We ran MACE-MPA-0 (machine-learned potential) on In2Al2P3As in Pmm2 and found that its average volume per atom is 24.1 Å^3/atom.